CCSD(T)//ωB97X-D3(BJ) run on gas-phase dissociative electron attachment e⁻ + HfCl2(OiPr) → HfCl2⁻ + OiPr (remark: not checked against measurements) finished: Eth (thermochemical, 0 K) = 4.04 eV
ωB97M-V//ωB97X-D3(BJ) run on gas-phase dissociative electron attachment e⁻ + La(NH2)(OEt)2 → La(NH2)(OEt)⁻ + OEt (remark: not checked against measurements; a structure keeps a stray imaginary mode) finished: Eth (thermochemical, 0 K) = 4.08 eV